Simulation summary

Crystal & Symmetry & System & Functional & Remark & Result \\
\hline
NbH3_ads → NbH2_ads + H_ads on silicon-terminated NbSi2(10-12) & - & - & optB88-vdW//rev-vdW-DF2 & this method puts whole depositions too far uphill; the surface itself rearranges & reaction energy with each species adsorbed separately -0.33 eV \\
gas-phase dissociative electron attachment e⁻ + Hf(NMe2)3(OH) → Hf(NMe2)2(OH) + NMe2⁻ & - & - & PBE0-D3(BJ)//ωB97X-D3(BJ) & not checked against measurements & Eth (thermochemical, 0 K) 3.51 eV \\
bare Ru(0001) & - & HfCl4 adsorbed on a full inhibitor layer of isopropanol (bound by iPrOH → C3H7O* + ½ H2; 3.8 per nm²), 1.57 nm² cell & rev-vdW-DF2//r2SCAN+rVV10 & not checked against measurements; it binds more strongly between the inhibitors & molecular E_ads, negative for exothermic adsorption -0.34 eV \\
wurtzite GaN & P63mc & vacancy of N, net spin 0 μB at charge +1 and 1 μB at charge 0 & HISS & from an extrapolated curve; such barriers missed their lab check, and real ones can be far lower & classical thermal barrier for electron capture from the 1D configuration-coordinate model, starting charge state +1 0.05 eV; Marcus barrier height for electron trapping at the defect with charge +1 0.05 eV; Marcus barrier height for hole trapping at the defect with charge 0 2.28 eV \\
an isolated pair of neutral H and I atoms & - & lowest electronic state found, relative to the separate atoms & scalar-relativistic CCSD(T) & not checked against measurements & interatomic potential energy U(r) at r = 1.2 Å -0.190 eV; interatomic potential energy U(r) at r = 1.3 Å -1.932 eV \\
gaseous Zr(O)H2 & - & name: dihydridooxozirconium & ωB97X-D3(BJ) & - & distance between Zr and O 1.720 Å; distance between the central Zr atom and a coordinating H atom 1.882 Å; H–Zr–H valence angle 115 degrees; H-Zr-O bond angle 108 degrees \\
zinc-blende phase of Al0.67Sc0.33N in which titanium substitutes for 2.08% of the cations and carbon for 2.08% of the anions & - & zero pressure, one Al31Sc16TiCN47 SQS & DFT (PBEsol) & not checked against measurements & energy relative to the wurtzite phase 103.9 meV per formula unit \\
HfZrO4 & Pc & vacancy of O, on the O site with 2 Hf + 2 Zr neighbours at a mean 2.19 Å, net spin 1 μB at charge -1 and 0 μB at charge -2 & r2SCAN meta-GGA & one charge would lose its carrier to a band; such barriers missed their lab check, and real ones can be far lower & classical thermal barrier for electron capture from the 1D configuration-coordinate model, starting charge state -1 0.16 eV \\
amorphous ternary oxide containing indium and gallium in a mole ratio of 3 to 1 & - & O atom (bonded to 3 In and 1 Ga; to 2 In and 1 Ga without the defect; 2.82 Å from the defect) at interstitial H (charge +1; as a hydroxyl; nearest metals In at 2.5 Å, In at 2.7 Å, In at 2.7 Å, Ga at 2.8 Å and Ga at 2.9 Å) & LAK on r2SCAN geometries & such values missed their lab check; a learned potential made the glass; includes a lasting rearrangement of the glass & ¹⁷O quadrupolar coupling constant C_Q 2.62 MHz \\
tetragonal (P4mm) KNbO3(001) sandwiched between short-circuited Ir(001) electrodes & - & 17 cation planes thick, ending in KO, fcc Ir strained to fit the film, abrupt single-domain model & TASK on r2SCAN+rVV10 geometries & not checked against measurements; carriers spilled into the film in r2SCAN+rVV10, so barriers and fields reflect a pinned band edge, not the interface & Ez in the film (+z along the out-of-plane polarization) -1.9 MV/cm \\
gaseous HiPr-fmd & - & name: N,N'-diisopropylformamidine & ωB97M-V//ωB97X-D3(BJ) & - & ΔE_relax (cation, neutral geometry → cation geometry) -0.30 eV \\
low-cristobalite SiO2 (101) facet terminated by single silanols at 4.9/nm² & - & C atom (in CHCl3MoO2; bonded to H and 2 O) of the adsorbed product of the step O-MoCl4* + HCOOH → O-MoCl3(O2CH)* + HCl (earlier: MoCl5 binds at O-H and loses Cl as HCl), adsorbate coverage of 0.61 per nm² & PBEsol ΔSCF on r2SCAN+rVV10 geometries & its lab check passed, but had no case like this; the product may have lower forms; less sure, as electrons probably drifted into a level that the hole pulls down & BE(C 1s) relative to E_vac of the surface prior to adsorption (single-line experimental calibration) 294.58 eV \\
tetragonal ZrO2 & - & C dopant on a Zr site, each chemical potential set to the energy per atom of the pure element & r2SCAN with HSE06 band edges & not checked against measurements & defect formation energy at mid-gap 9.42 eV; favoured charge state with the Fermi energy at the middle of the band gap 0.00 e \\
unsupported 7-cation-layer slab model of the rutile (P42/mnm) GeO2 (101) surface & - & clean surface & r2SCAN+rVV10 & not checked against measurements & effective coordination number in cation layer 1 from the surface, averaged over both faces 4.1; effective coordination number in cation layer 2 from the surface, averaged over both faces 6.0; effective coordination number in cation layer 3 from the surface, averaged over both faces 6.0; effective coordination number in cation layer 4 from the surface, averaged over both faces 6.0 \\
conversion of surface-bound cyclo[C(CH2CH3)(O)CCHCHCHCH] to cyclo[C(CH2CH3)(O)CCCHCHCH] by O adatoms, with OH* as co-product, on Mo(321) & - & - & rev-vdW-DF2 & this method missed its lab check & barrier height from the separately adsorbed reactants 1.28 eV \\
amorphous oxide with a metal composition of In:Ga:Zn = 1:3:2 & - & Zn atom (bonded to 4 O at 1.94 to 2.06 Å), quenched sample no. 7, free of defects & LAK on r2SCAN geometries & such values missed their lab check; a learned potential made the glass & electric quadrupole interaction constant C_Q(⁶⁷Zn) 22.3 MHz \\